Simulation summary

When SiGe (P-3m1) (-1.2% biaxial strain in the (0001) plane) is calculated with GFN1-xTB (tight binding), the strain energy E_s is 3.606 meV/atom and the ⟨σ_∥⟩ (tension positive) is -2.118 GPa.
When CdGa2GeN4 (I-4) (+1.5% biaxial strain in the (001) plane) is calculated with SevenNet-l3i5 (machine-learned potential), the strain energy E_s is 3.416 meV/atom and the ⟨σ_∥⟩ (tension positive) is 2.841 GPa.
We ran DFT (PBEsol) on a two-dimensional (2D) nanosheet of WSSe (-2% biaxial strain in its plane) and found that its strain energy E_s is 13.16 meV/atom and its average in-plane stress (tensile positive) is -3.686 N/m.
When K3TaO8 (I-42m) (-0.8% biaxial strain in the (001) plane) is calculated with PET-OMAD-S (machine-learned potential), the strain energy E_s is 0.575 meV/atom and the ⟨σ_∥⟩ (tension positive) is -0.765 GPa.
When Mg3Zn5O8 (Pm) (+2% biaxial strain in the (001) plane, other dimensions held) is calculated with WC, the strain energy E_s is 8.825 meV/atom and the ⟨σ_∥⟩ (tension positive) is 5.533 GPa.
When CsRbMg2Cl6 (P-6m2) (-1% biaxial strain in the (0001) plane) is calculated with MACE-MPA-0 (machine-learned potential), the strain energy E_s is 0.571 meV/atom and the ⟨σ_∥⟩ (tension positive) is -0.324 GPa.
When BaPbAl4Te8 (P422) (-3% biaxial strain in the (001) plane) is calculated with SevenNet-l3i5 (machine-learned potential), the strain energy E_s is 8.958 meV/atom and the ⟨σ_∥⟩ (tension positive) is -1.451 GPa.
We ran MACE-MPA-0 (machine-learned potential) on CsGaRe2O6 (P4/mmm) (+2.25% shear strain between [100] and [001]) and found that its strain energy E_s is 1.016 meV/atom and its shearing stress is 1.044 GPa.
When PbGeC2 (P-4m2) (-2% uniaxial strain along [110]) is calculated with r2SCAN meta-GGA, the strain energy E_s is 3.232 meV/atom and the uniaxial stress σ (positive in tension) is -3.340 GPa.
When Ba2CeZrO6 (P4/mmm) (+1.2% uniaxial strain along [110]) is calculated with SevenNet-0 (machine-learned potential), the strain energy E_s is 1.387 meV/atom and the uniaxial stress σ (positive in tension) is 2.201 GPa.
We ran PET-OMAD-S (machine-learned potential) on NbMoN2 (P-3m1) (-1.5% uniaxial strain along [0001]) and found that its strain energy E_s is 4.473 meV/atom and its uniaxial stress σ (positive in tension) is -9.244 GPa.
We ran PET-OMat-S (machine-learned potential) on Fe3CoB4 (Pm) (-2% uniaxial strain along [001]) and found that its strain energy E_s is 2.786 meV/atom and its uniaxial stress σ (positive in tension) is -5.629 GPa.